crystal; space group; case; functional; remark; highest zone-center phonon frequency [cm-1]
rhombohedral Au2NbSe; No. 166; -; PBEsol; without LO-TO splitting; 156
triclinic C10H16N2O2; No. 2; at 1.5 GPa; rVV10; without LO-TO splitting; 3333
tetragonal VNi6Si; No. 123; -; MACE-MPA-0 (machine-learned potential); without LO-TO splitting; 281
orthorhombic Y2Sc2BiS3; No. 65; -; PBEsol; without LO-TO splitting; 344
orthorhombic Ag2Co5Cu; No. 65; -; EAM (force field); without LO-TO splitting; 266
hexagonal ScGaO3; No. 194; -; PBEsol; without LO-TO splitting; 720
cubic V2Ti2O7; No. 227; -; CHGNet 0.3.0 (machine-learned potential); without LO-TO splitting; 829
potarite (PdHg); -; +4.5% shear strain between [100] and [001]; PBEsol; without LO-TO splitting; 175
tetragonal CrAl4; No. 87; -; PBEsol; without LO-TO splitting; 403
orthorhombic CsKHgPb; No. 40; -; PBEsol; without LO-TO splitting; 136
tetragonal Mg3BN3; No. 123; +1.5% biaxial strain in the (100) plane, other dimensions held; PBEsol; without LO-TO splitting; 1717
hexagonal TiNi5; No. 194; -; PBEsol; without LO-TO splitting; 454
monoclinic NaHSe; No. 11; -; HSE06; without LO-TO splitting; 2366
orthorhombic Zr2I5Br; No. 38; -; PET-OMat-S+D3(BJ) (machine-learned potential); without LO-TO splitting; 219
SrHfSe3; I4/mcm; -; PBEsol; without LO-TO splitting; 260
orthorhombic Gd3Cd7; No. 65; -; MACE-MPA-0 (machine-learned potential); without LO-TO splitting; 128
trigonal Nb2W3Mo4; No. 164; -; MACE-MPA-0 (machine-learned potential); without LO-TO splitting; 249
RbH2I; Pmmn; -; rev-vdW-DF2; without LO-TO splitting; 4268
orthorhombic Ta6MoW4Ni; No. 44; -; MACE-MPA-0 (machine-learned potential); without LO-TO splitting; 204
monoclinic Ta2Mo4C3; No. 12; C2/m order with 50% unlike pairs; PET-OMat-S (machine-learned potential); without LO-TO splitting; 670
tetragonal MgFe2B2; No. 139; -; HSE06; "not the ground state; doubtful; without LO-TO splitting"; 529
rhombohedral SrZrN2; No. 166; -; LDA; without LO-TO splitting; 603
monoclinic Zn2SSe; No. 8; -; PBEsol; without LO-TO splitting; 308
monoclinic La4PdIrSn8; No. 8; -; PET-OMat-S (machine-learned potential); without LO-TO splitting; 211